First-principles data

According to LDA, the (11-20) surface plane of CuPt-ordered Ga2PAs [R3m] (3.9 Å film) (remark: doubtful: it includes the strain energy of another functional's geometry) has a surface energy of 0.74 J/m2. According to revPBE, the (100) surface of ZrVP [Pnma] (6.6 Å film) (remark: doubtful: it includes the strain energy of another functional's geometry) has a surface energy of 2.29 J/m2. According to PBE, the (11-20) surface plane of SrCa3O4 [R-3m] (3.4 Å film) (remark: doubtful: it includes the strain energy of another functional's geometry) has a surface energy of 1.10 J/m2. According to PET-MAD-S 1.6 (machine-learned potential), the (11-20) surface plane of 9R-zinc sulfide (3.8 Å film) has a surface energy of 0.44 J/m2. According to LDA, the (11-20) surface of Pb2TeS [R-3m] (8.7 Å film) (remark: doubtful: it includes the strain energy of another functional's geometry) has a surface energy of 0.43 J/m2. According to MACE-MPA-0 (machine-learned potential), the (0001) surface plane of beta-germanium nitride [P6_3/m] (4.7 Å film) has a surface energy of 1.72 J/m2. At the SevenNet-0 (machine-learned potential) level, the (110) surface plane of CoRhAl2 [P4/mmm] (10.4 Å film) shows a surface energy of 1.97 J/m2. At the SevenNet-0 (machine-learned potential) level, the (11-20) surface plane of PdNi [R-3m] (8.0 Å film) shows a surface energy of 1.60 J/m2.